InAl₂N₃ (P3m1), (0001)-plane biaxial strain: -4.5%, cell clamped out of plane
functional: DFT (PBEsol)
lowest optical phonon frequency at Γ (imaginary shown as negative): 90.66 cm⁻¹

NaCl-type SrTe, (001)-plane biaxial strain: +1.6%, cell clamped out of plane
functional: DFT (PBE)
directional harmonic mean hole mass ⟨1/mh*⟩⁻¹: 0.354 m_0
strain energy: 5.688 meV atom⁻¹
mean in-plane stress (negative in compression): 1.331 GPa

CaGe₃Se₂S₂ (P4/mmm)
functional: PET-MAD-S 1.6 (machine-learned potential)
lowest optical phonon frequency at Γ (imaginary shown as negative): -157.2 cm⁻¹

PbSnSeTe (P4/mmm), (001) biaxial strain, ε = +1.5%
functional: SCAN
strain energy: 5.186 meV atom⁻¹
mean in-plane stress (negative in compression): 1.764 GPa